Computed values

AlZn$_2$Y$_3$Mg$_3$ (P$\bar{6}$2m) by PET-OMat-S (machine-learned potential) (remark: doubtful: it relaxed to a cell whose proportions differ from the given one's by over 8%; without LO-TO splitting) => highest phonon wavenumber at q = 0 (without LO–TO splitting) 308 1/cm
ZnCuOS (P3m1) by PBEsol (remark: without LO-TO splitting) => highest phonon wavenumber at q = 0 (without LO–TO splitting) 448 1/cm
Mo$_7$V$_5$ (C2/m) by PBEsol (remark: without LO-TO splitting) => highest phonon wavenumber at q = 0 (without LO–TO splitting) 308 1/cm
Y$_2$La$_2$Ge$_2$O (I4/mmm) by MACE-MPA-0 (machine-learned potential) (remark: without LO-TO splitting) => highest phonon wavenumber at q = 0 (without LO–TO splitting) 387 1/cm